Relaxed structures from a DFT study of Al(CH3CH(CH2)CH3)(acac) adsorbed on Al/Cu-terminated η2-CuAl(001) (axes b < c < a)

They can include metastable forms and reference structures, such as a clean host or a free molecule. Learned potentials proposed many of the starting structures, and made any amorphous part.

A slab (Al73C9Cu66H16O2), relaxed in rev-vdW-DF2 with the first 96 atoms held:
166
Lattice="12.7364 0 0 -3.9308 11.6078 0 0 0 30" pbc="T T F"
Al 2.988 1.012 6
Al 9.356 1.012 6
Cu 0.957 2.48 6.026
Cu 7.325 2.48 6.026
Al 1.677 4.881 6
Al 8.045 4.881 6
Cu -0.354 6.35 6.026
Cu 6.015 6.35 6.026
Al 0.367 8.75 6
Al 6.735 8.75 6
Cu -1.664 10.219 6.026
Cu 4.704 10.219 6.026
Al 0.236 0.08 6.053
Al 6.604 0.08 6.053
Al -1.074 3.949 6.053
Al 5.294 3.949 6.053
Al -2.385 7.819 6.053
Al 3.984 7.819 6.053
Cu 3.058 3.192 7.314
Cu 9.426 3.192 7.314
Cu 1.748 7.061 7.314
Cu 8.116 7.061 7.314
Cu 0.438 10.931 7.314
Cu 6.806 10.931 7.314
Cu 5.284 1.789 7.399
Cu 11.652 1.789 7.399
Cu 3.973 5.659 7.399
Cu 10.341 5.659 7.399
Cu 2.663 9.528 7.399
Cu 9.031 9.528 7.399
Al 0.909 2.464 8.638
Al 7.277 2.464 8.638
Al -0.401 6.334 8.638
Al 5.967 6.334 8.638
Al -1.711 10.203 8.638
Al 4.657 10.203 8.638
Al 3.487 1.181 8.86
Al 9.855 1.181 8.86
Al 2.177 5.05 8.86
Al 8.545 5.05 8.86
Al 0.866 8.919 8.86
Al 7.235 8.919 8.86
Al 4.754 3.767 9.083
Al 11.123 3.767 9.083
Al 3.444 7.636 9.083
Al 9.812 7.636 9.083
Al 2.134 11.505 9.083
Al 8.502 11.505 9.083
Cu 1.69 0.572 10.321
Cu 8.059 0.572 10.321
Cu 0.38 4.442 10.321
Cu 6.748 4.442 10.321
Cu -0.93 8.311 10.321
Cu 5.438 8.311 10.321
Cu 2.605 3.039 10.406
Cu 8.974 3.039 10.406
Cu 1.295 6.908 10.406
Cu 7.663 6.908 10.406
Cu -0.015 10.777 10.406
Cu 6.353 10.777 10.406
Al 3.986 1.35 11.72
Al 10.354 1.35 11.72
Al 0.37 2.282 11.668
Al 6.738 2.282 11.668
Cu 4.707 3.75 11.694
Cu 11.075 3.75 11.694
Al 2.676 5.219 11.72
Al 9.044 5.219 11.72
Al -0.941 6.151 11.668
Al 5.427 6.151 11.668
Cu 3.397 7.62 11.694
Cu 9.765 7.62 11.694
Al 1.366 9.088 11.72
Al 7.734 9.088 11.72
Al -2.251 10.02 11.668
Al 4.117 10.02 11.668
Cu 2.086 11.489 11.694
Cu 8.455 11.489 11.694
Cu 1.75 0.593 12.982
Cu 8.119 0.593 12.982
Cu 0.44 4.462 12.982
Cu 6.808 4.462 12.982
Cu -0.87 8.331 12.982
Cu 5.498 8.331 12.982
Cu 2.666 3.059 13.067
Cu 9.034 3.059 13.067
Cu 1.355 6.928 13.067
Cu 7.723 6.928 13.067
Cu 0.045 10.798 13.067
Cu 6.413 10.798 13.067
Al 4.659 3.734 14.305
Al 11.028 3.734 14.305
Al 3.349 7.604 14.305
Al 9.717 7.604 14.305
Al 2.039 11.473 14.305
Al 8.407 11.473 14.305
Al 0.854 2.445 14.539
Al -0.47 6.314 14.548
Al -1.775 10.18 14.544
Al 7.251 2.484 14.592
Al 5.91 6.302 14.555
Al 4.614 10.156 14.563
Al 3.439 1.154 14.731
Al 9.828 1.17 14.718
Al 2.108 5.03 14.779
Al 8.47 5.051 14.79
Al 0.819 8.904 14.78
Al 7.19 8.878 14.755
Cu 7.638 0.417 16.023
Cu 5.436 1.812 16.03
Cu 11.81 1.852 16.033
Cu 4.122 5.716 16.071
Cu 10.486 5.691 16.093
Cu 9.187 9.569 16.08
Cu 2.807 9.655 16.129
Cu 1.195 0.401 16.173
Cu 6.272 4.229 16.241
Cu -0.098 4.294 16.18
Cu -1.395 8.16 16.18
Cu 4.956 8.167 16.195
Al 3.981 3.501 17.114
Al 9.026 7.341 17.138
Al 2.686 7.41 17.145
Al 7.692 11.236 17.132
Cu 3.307 1.146 17.198
Cu 9.715 1.132 17.195
Al 10.307 3.465 17.165
Al 1.316 2.613 17.308
Cu 8.354 4.91 17.318
Cu 2.014 5.013 17.297
Al 0.033 6.509 17.317
Al 6.382 6.461 17.319
Cu 0.734 8.922 17.297
Cu 7.071 8.854 17.253
Al -1.2 10.39 17.272
Al 5.016 10.328 17.467
Al 1.531 11.398 17.546
Al 7.521 2.424 17.576
O 7.25 1.473 19.207
O 4.653 10.619 19.286
C 6.085 0.549 19.414
Al 8.983 0.842 19.462
H 11.888 2.022 19.611
H 4.764 2.268 19.569
C 5.036 1.37 20.145
H 4.136 8.1 20.072
C 3.603 10.171 20.099
H 7.656 11.095 20.089
C 2.494 10.929 20.186
H 4.115 0.785 20.296
C -0.718 2.177 20.698
C 3.889 8.892 20.802
H 1.698 10.558 20.837
H 0.361 2.118 20.917
H -1.057 3.199 20.931
H 5.416 1.697 21.13
C 9.715 1.262 21.249
C 7.799 11.327 21.162
H 3.026 8.566 21.396
H 8.873 11.217 21.381
C 11.23 1.129 21.486
H 9.385 2.287 21.502
H 4.765 8.993 21.465
H 7.252 10.561 21.734
H 9.168 0.595 21.944
H 11.43 1.309 22.561

A slab (Al73C9Cu66H16O2), relaxed in rev-vdW-DF2 with the first 96 atoms held:
166
Lattice="12.7364 0 0 -3.9308 11.6078 0 0 0 30" pbc="T T F"
Al 2.988 1.012 6
Al 9.356 1.012 6
Cu 0.957 2.48 6.026
Cu 7.325 2.48 6.026
Al 1.677 4.881 6
Al 8.045 4.881 6
Cu -0.354 6.35 6.026
Cu 6.015 6.35 6.026
Al 0.367 8.75 6
Al 6.735 8.75 6
Cu -1.664 10.219 6.026
Cu 4.704 10.219 6.026
Al 0.236 0.08 6.053
Al 6.604 0.08 6.053
Al -1.074 3.949 6.053
Al 5.294 3.949 6.053
Al -2.385 7.819 6.053
Al 3.984 7.819 6.053
Cu 3.058 3.192 7.314
Cu 9.426 3.192 7.314
Cu 1.748 7.061 7.314
Cu 8.116 7.061 7.314
Cu 0.438 10.931 7.314
Cu 6.806 10.931 7.314
Cu 5.284 1.789 7.399
Cu 11.652 1.789 7.399
Cu 3.973 5.659 7.399
Cu 10.341 5.659 7.399
Cu 2.663 9.528 7.399
Cu 9.031 9.528 7.399
Al 0.909 2.464 8.638
Al 7.277 2.464 8.638
Al -0.401 6.334 8.638
Al 5.967 6.334 8.638
Al -1.711 10.203 8.638
Al 4.657 10.203 8.638
Al 3.487 1.181 8.86
Al 9.855 1.181 8.86
Al 2.177 5.05 8.86
Al 8.545 5.05 8.86
Al 0.866 8.919 8.86
Al 7.235 8.919 8.86
Al 4.754 3.767 9.083
Al 11.123 3.767 9.083
Al 3.444 7.636 9.083
Al 9.812 7.636 9.083
Al 2.134 11.505 9.083
Al 8.502 11.505 9.083
Cu 1.69 0.572 10.321
Cu 8.059 0.572 10.321
Cu 0.38 4.442 10.321
Cu 6.748 4.442 10.321
Cu -0.93 8.311 10.321
Cu 5.438 8.311 10.321
Cu 2.605 3.039 10.406
Cu 8.974 3.039 10.406
Cu 1.295 6.908 10.406
Cu 7.663 6.908 10.406
Cu -0.015 10.777 10.406
Cu 6.353 10.777 10.406
Al 3.986 1.35 11.72
Al 10.354 1.35 11.72
Al 0.37 2.282 11.668
Al 6.738 2.282 11.668
Cu 4.707 3.75 11.694
Cu 11.075 3.75 11.694
Al 2.676 5.219 11.72
Al 9.044 5.219 11.72
Al -0.941 6.151 11.668
Al 5.427 6.151 11.668
Cu 3.397 7.62 11.694
Cu 9.765 7.62 11.694
Al 1.366 9.088 11.72
Al 7.734 9.088 11.72
Al -2.251 10.02 11.668
Al 4.117 10.02 11.668
Cu 2.086 11.489 11.694
Cu 8.455 11.489 11.694
Cu 1.75 0.593 12.982
Cu 8.119 0.593 12.982
Cu 0.44 4.462 12.982
Cu 6.808 4.462 12.982
Cu -0.87 8.331 12.982
Cu 5.498 8.331 12.982
Cu 2.666 3.059 13.067
Cu 9.034 3.059 13.067
Cu 1.355 6.928 13.067
Cu 7.723 6.928 13.067
Cu 0.045 10.798 13.067
Cu 6.413 10.798 13.067
Al 4.659 3.734 14.305
Al 11.028 3.734 14.305
Al 3.349 7.604 14.305
Al 9.717 7.604 14.305
Al 2.039 11.473 14.305
Al 8.407 11.473 14.305
Al 0.845 2.441 14.544
Al -0.454 6.315 14.544
Al -1.78 10.183 14.548
Al 7.236 2.419 14.565
Al 5.941 6.352 14.593
Al 4.6 10.171 14.554
Al 2.128 5.022 14.732
Al 8.521 5.041 14.707
Al 9.811 1.139 14.754
Al 3.439 1.165 14.782
Al 0.797 8.9 14.779
Al 7.16 8.92 14.789
Cu 6.322 4.285 16.025
Cu 4.125 5.681 16.033
Cu 10.499 5.721 16.035
Cu 11.807 1.831 16.081
Cu 5.428 1.916 16.132
Cu 2.812 9.586 16.072
Cu 9.176 9.558 16.094
Cu 1.225 0.422 16.181
Cu 7.575 0.428 16.196
Cu -0.115 4.27 16.172
Cu 4.961 8.1 16.239
Cu -1.409 8.163 16.18
Al 10.309 3.498 17.129
Al 2.668 7.369 17.111
Al 7.716 11.21 17.138
Al 1.375 11.278 17.147
Cu 1.995 5.016 17.201
Cu 8.397 5 17.169
Al 9.001 7.332 17.174
Cu 9.691 1.115 17.251
Cu 3.354 1.184 17.299
Al 1.421 2.652 17.272
Al -0.001 6.48 17.319
Cu 7.046 8.778 17.318
Cu 0.703 8.881 17.297
Al 5.072 10.329 17.319
Al -1.277 10.379 17.317
Al 7.636 2.587 17.469
Al 4.154 3.66 17.552
Al 6.206 6.297 17.573
O 5.944 5.349 19.215
O 7.287 2.89 19.297
C 4.781 4.421 19.421
Al 7.676 4.719 19.434
H 3.454 6.136 19.568
H 10.311 3.354 19.931
H 10.415 5.873 19.928
H 6.771 0.376 20.096
C 6.24 2.447 20.118
C 3.728 5.241 20.148
C 5.128 3.2 20.2
H 2.81 4.653 20.301
H -0.874 3.955 20.568
C 6.531 1.17 20.825
C 10.777 3.928 20.753
H 4.334 2.829 20.854
C 10.188 5.336 20.873
C 8.658 5.286 21.045
H 4.107 5.573 21.132
H 8.278 6.294 21.299
H 5.671 0.848 21.426
H 7.411 1.273 21.481
H 10.602 3.355 21.679
H 8.4 4.64 21.907
H -0.775 6.156 21.861
C -1.866 6.104 22.009
H -2.25 7.133 22.076
H 10.682 5.612 22.977

A slab (Al73C9Cu66H16O2), relaxed in rev-vdW-DF2 with the first 96 atoms held:
166
Lattice="12.7364 0 0 -3.9308 11.6078 0 0 0 30" pbc="T T F"
Al 2.988 1.012 6
Al 9.356 1.012 6
Cu 0.957 2.48 6.026
Cu 7.325 2.48 6.026
Al 1.677 4.881 6
Al 8.045 4.881 6
Cu -0.354 6.35 6.026
Cu 6.015 6.35 6.026
Al 0.367 8.75 6
Al 6.735 8.75 6
Cu -1.664 10.219 6.026
Cu 4.704 10.219 6.026
Al 0.236 0.08 6.053
Al 6.604 0.08 6.053
Al -1.074 3.949 6.053
Al 5.294 3.949 6.053
Al -2.385 7.819 6.053
Al 3.984 7.819 6.053
Cu 3.058 3.192 7.314
Cu 9.426 3.192 7.314
Cu 1.748 7.061 7.314
Cu 8.116 7.061 7.314
Cu 0.438 10.931 7.314
Cu 6.806 10.931 7.314
Cu 5.284 1.789 7.399
Cu 11.652 1.789 7.399
Cu 3.973 5.659 7.399
Cu 10.341 5.659 7.399
Cu 2.663 9.528 7.399
Cu 9.031 9.528 7.399
Al 0.909 2.464 8.638
Al 7.277 2.464 8.638
Al -0.401 6.334 8.638
Al 5.967 6.334 8.638
Al -1.711 10.203 8.638
Al 4.657 10.203 8.638
Al 3.487 1.181 8.86
Al 9.855 1.181 8.86
Al 2.177 5.05 8.86
Al 8.545 5.05 8.86
Al 0.866 8.919 8.86
Al 7.235 8.919 8.86
Al 4.754 3.767 9.083
Al 11.123 3.767 9.083
Al 3.444 7.636 9.083
Al 9.812 7.636 9.083
Al 2.134 11.505 9.083
Al 8.502 11.505 9.083
Cu 1.69 0.572 10.321
Cu 8.059 0.572 10.321
Cu 0.38 4.442 10.321
Cu 6.748 4.442 10.321
Cu -0.93 8.311 10.321
Cu 5.438 8.311 10.321
Cu 2.605 3.039 10.406
Cu 8.974 3.039 10.406
Cu 1.295 6.908 10.406
Cu 7.663 6.908 10.406
Cu -0.015 10.777 10.406
Cu 6.353 10.777 10.406
Al 3.986 1.35 11.72
Al 10.354 1.35 11.72
Al 0.37 2.282 11.668
Al 6.738 2.282 11.668
Cu 4.707 3.75 11.694
Cu 11.075 3.75 11.694
Al 2.676 5.219 11.72
Al 9.044 5.219 11.72
Al -0.941 6.151 11.668
Al 5.427 6.151 11.668
Cu 3.397 7.62 11.694
Cu 9.765 7.62 11.694
Al 1.366 9.088 11.72
Al 7.734 9.088 11.72
Al -2.251 10.02 11.668
Al 4.117 10.02 11.668
Cu 2.086 11.489 11.694
Cu 8.455 11.489 11.694
Cu 1.75 0.593 12.982
Cu 8.119 0.593 12.982
Cu 0.44 4.462 12.982
Cu 6.808 4.462 12.982
Cu -0.87 8.331 12.982
Cu 5.498 8.331 12.982
Cu 2.666 3.059 13.067
Cu 9.034 3.059 13.067
Cu 1.355 6.928 13.067
Cu 7.723 6.928 13.067
Cu 0.045 10.798 13.067
Cu 6.413 10.798 13.067
Al 4.659 3.734 14.305
Al 11.028 3.734 14.305
Al 3.349 7.604 14.305
Al 9.717 7.604 14.305
Al 2.039 11.473 14.305
Al 8.407 11.473 14.305
Al 0.849 2.443 14.547
Al -0.461 6.315 14.55
Al -1.778 10.177 14.55
Al 7.253 2.427 14.561
Al 5.974 6.365 14.624
Al 4.603 10.164 14.556
Al 2.111 5.028 14.722
Al 8.529 5.037 14.704
Al 3.418 1.147 14.828
Al 9.818 1.139 14.755
Al 0.799 8.897 14.77
Al 7.161 8.933 14.798
Cu 6.326 4.277 16.021
Cu 4.095 5.733 15.975
Cu 11.822 1.815 16.088
Cu 5.435 1.885 16.072
Cu 10.493 5.712 16.068
Cu 2.81 9.578 16.066
Cu 9.179 9.563 16.104
Cu 1.26 0.429 16.203
Cu 7.586 0.417 16.167
Cu -0.123 4.265 16.172
Cu 4.96 8.098 16.247
Cu -1.42 8.165 16.18
Al 10.309 3.475 17.117
Al 8.961 7.314 17.143
Al 2.66 7.381 17.13
Al 1.378 11.256 17.145
Cu 1.957 5.046 17.197
Cu 8.367 4.963 17.181
Al 7.723 11.196 17.156
Cu 9.698 1.093 17.256
Al 1.398 2.646 17.301
Al 4.018 3.694 17.263
Al -0.024 6.487 17.324
Cu 7.031 8.761 17.334
Cu 0.691 8.88 17.285
Al 5.059 10.317 17.334
Al -1.27 10.383 17.333
Cu 3.423 1.22 17.432
Al 7.646 2.575 17.439
Al 6.16 6.218 17.651
O 4.691 3.93 18.967
O 6.899 2.452 19.168
Al 5.047 2.135 19.275
C 5.476 5.119 19.383
H 3.668 6.266 19.726
H 2.599 11.273 19.818
C 7.353 3.498 20.018
H 9.382 2.808 20.11
C 6.703 4.679 20.086
C 4.571 5.958 20.276
H 1.248 10.304 20.47
H 5.096 6.867 20.609
C 2.133 10.901 20.75
C 8.572 3.126 20.791
H 7.144 5.424 20.755
H 3.668 0.802 20.938
C 4.616 1.362 21.043
H 4.247 5.391 21.167
H 2.862 10.222 21.221
H 8.928 3.972 21.393
H 8.369 2.273 21.458
C 5.675 0.445 21.68
H 4.392 2.207 21.722
H 6.585 1.044 21.87
H 0.363 10.883 22.89
C 1.262 11.506 23.029
H 2.033 10.885 23.512
H 4.93 0.715 23.717

A slab (Al73C9Cu66H16O2), relaxed in rev-vdW-DF2 with the first 96 atoms held:
166
Lattice="12.7364 0 0 -3.9308 11.6078 0 0 0 30" pbc="T T F"
Al 2.988 1.012 6
Al 9.356 1.012 6
Cu 0.957 2.48 6.026
Cu 7.325 2.48 6.026
Al 1.677 4.881 6
Al 8.045 4.881 6
Cu -0.354 6.35 6.026
Cu 6.015 6.35 6.026
Al 0.367 8.75 6
Al 6.735 8.75 6
Cu -1.664 10.219 6.026
Cu 4.704 10.219 6.026
Al 0.236 0.08 6.053
Al 6.604 0.08 6.053
Al -1.074 3.949 6.053
Al 5.294 3.949 6.053
Al -2.385 7.819 6.053
Al 3.984 7.819 6.053
Cu 3.058 3.192 7.314
Cu 9.426 3.192 7.314
Cu 1.748 7.061 7.314
Cu 8.116 7.061 7.314
Cu 0.438 10.931 7.314
Cu 6.806 10.931 7.314
Cu 5.284 1.789 7.399
Cu 11.652 1.789 7.399
Cu 3.973 5.659 7.399
Cu 10.341 5.659 7.399
Cu 2.663 9.528 7.399
Cu 9.031 9.528 7.399
Al 0.909 2.464 8.638
Al 7.277 2.464 8.638
Al -0.401 6.334 8.638
Al 5.967 6.334 8.638
Al -1.711 10.203 8.638
Al 4.657 10.203 8.638
Al 3.487 1.181 8.86
Al 9.855 1.181 8.86
Al 2.177 5.05 8.86
Al 8.545 5.05 8.86
Al 0.866 8.919 8.86
Al 7.235 8.919 8.86
Al 4.754 3.767 9.083
Al 11.123 3.767 9.083
Al 3.444 7.636 9.083
Al 9.812 7.636 9.083
Al 2.134 11.505 9.083
Al 8.502 11.505 9.083
Cu 1.69 0.572 10.321
Cu 8.059 0.572 10.321
Cu 0.38 4.442 10.321
Cu 6.748 4.442 10.321
Cu -0.93 8.311 10.321
Cu 5.438 8.311 10.321
Cu 2.605 3.039 10.406
Cu 8.974 3.039 10.406
Cu 1.295 6.908 10.406
Cu 7.663 6.908 10.406
Cu -0.015 10.777 10.406
Cu 6.353 10.777 10.406
Al 3.986 1.35 11.72
Al 10.354 1.35 11.72
Al 0.37 2.282 11.668
Al 6.738 2.282 11.668
Cu 4.707 3.75 11.694
Cu 11.075 3.75 11.694
Al 2.676 5.219 11.72
Al 9.044 5.219 11.72
Al -0.941 6.151 11.668
Al 5.427 6.151 11.668
Cu 3.397 7.62 11.694
Cu 9.765 7.62 11.694
Al 1.366 9.088 11.72
Al 7.734 9.088 11.72
Al -2.251 10.02 11.668
Al 4.117 10.02 11.668
Cu 2.086 11.489 11.694
Cu 8.455 11.489 11.694
Cu 1.75 0.593 12.982
Cu 8.119 0.593 12.982
Cu 0.44 4.462 12.982
Cu 6.808 4.462 12.982
Cu -0.87 8.331 12.982
Cu 5.498 8.331 12.982
Cu 2.666 3.059 13.067
Cu 9.034 3.059 13.067
Cu 1.355 6.928 13.067
Cu 7.723 6.928 13.067
Cu 0.045 10.798 13.067
Cu 6.413 10.798 13.067
Al 4.659 3.734 14.305
Al 11.028 3.734 14.305
Al 3.349 7.604 14.305
Al 9.717 7.604 14.305
Al 2.039 11.473 14.305
Al 8.407 11.473 14.305
Al 7.225 2.438 14.524
Al -0.439 6.305 14.544
Al 5.887 6.33 14.525
Al -1.775 10.187 14.534
Al 4.591 10.182 14.532
Al 0.849 2.442 14.556
Al 3.431 1.17 14.725
Al 8.525 5.069 14.713
Al 9.796 1.133 14.822
Al 2.132 5.026 14.808
Al 0.821 8.91 14.753
Al 7.184 8.894 14.77
Cu 5.434 1.825 15.985
Cu 6.337 4.328 16.016
Cu 7.596 0.455 16.113
Cu 11.781 1.852 16.099
Cu 4.178 5.641 16.143
Cu 10.538 5.717 16.07
Cu -1.37 8.152 16.148
Cu 4.984 8.152 16.149
Cu 2.827 9.601 16.084
Cu 9.187 9.603 16.073
Cu 1.216 0.423 16.182
Cu -0.045 4.26 16.21
Cu 3.388 1.114 17.202
Al 10.341 3.517 17.189
Cu 8.426 5.081 17.193
Al 2.743 7.369 17.16
Al 9.09 7.42 17.157
Al -1.198 10.363 17.241
Al 7.72 11.277 17.176
Al 1.493 2.624 17.28
Al 7.636 2.765 17.327
Al 0.101 6.459 17.295
Al 6.412 6.484 17.275
Cu 0.748 8.85 17.253
Cu 7.085 8.888 17.285
Al 5.082 10.353 17.287
Cu 9.592 1.153 17.43
Cu 2.145 4.95 17.352
Al 1.501 11.279 17.372
Al 4.404 3.456 17.616
O 6.922 2.507 18.997
O 2.135 11.599 19.122
Al 7.726 0.853 19.292
C 5.554 2.967 19.381
H 6.281 4.969 19.805
C 5.073 0.525 19.983
H 3.965 9.573 19.965
C 4.846 1.855 20.056
H 0.032 10.303 20.127
C 5.74 4.157 20.316
H 6.139 10.762 20.378
H 4.761 4.547 20.636
H 4.042 2.16 20.733
C 0.458 11.081 20.785
C 4.47 9.543 20.948
H 5.046 8.606 20.994
C 8.5 0.468 21.065
H 6.318 3.876 21.215
C 5.367 10.764 21.173
H 9.15 1.323 21.328
H 1.181 10.575 21.447
H -0.346 11.51 21.397
H 3.679 9.497 21.716
H 7.68 0.467 21.811
C 6.092 10.651 22.518
H 6.687 9.726 22.577
H 6.769 11.504 22.674
H 5.367 10.641 23.349
